crystal; symmetry; method; result
K2UO3S; Immm, No. 71; HSE06; "calculated lowest direct bandgap 3.12 eV; calculated band gap with SOC 2.69 eV; calculated min. direct gap (incl. SOC) 2.80 eV"
C10H9FN2O4; P-1, No. 2; HSE06; "calculated lowest direct bandgap 3.34 eV; calculated band gap with SOC 3.34 eV"